Computed values

| Formula | Symmetry | System | Functional | Remark | Specific surface energy [J/m²] |
|---|---|---|---|---|---|
| TiSn₅O₁₂ | P4̄2₁m, no. 113 | (2 0 1) surface | DFT-r2SCAN | - | 1.4 |
| Ca5Sm2Rh | P21/m | (100) surface | DFT-PBEsol | - | 0.6 |
| RaZrS₃ | P6₃/mmc, no. 194 | (101̄0) surface | r²SCAN+rVV10 | - | 0.4 |
| Co₂Al₄O₉ | P3̄c1, no. 165 | (011̄2) surface, without spin polarization | DFT-r2SCAN | - | 1.9 |
| YZrB4 | P6/mmm | (10-12) surface | DFT-r2SCAN | - | 2.4 |
| AsSF | P212121 | (201) surface | r²SCAN+rVV10 | - | 0.2 |
| CaMg₂P₂ | P3̄m1, no. 164 | (101̄2) surface | DFT-r2SCAN | - | 0.9 |
| ThTc₃C | Pm3̄m, no. 221 | (1 1 1) surface | r²SCAN+rVV10 | - | 2.4 |
| YTaB4 | Pbam | (211) surface | DFT-r2SCAN | - | 2.3 |
| BaMg₄SnSb₂ | R3̄m, no. 166 | (101̄1) surface | DFT-r2SCAN | - | 0.6 |
| ordered Cd₀.₃₇₅Zn₀.₆₂₅Br₂ | C2, no. 5 | (1 1 0) surface | DFT-r2SCAN | may be polar | 0.3 |
| BaSnTeO6 | P312 | (11-22) surface | DFT-r2SCAN | - | 0.9 |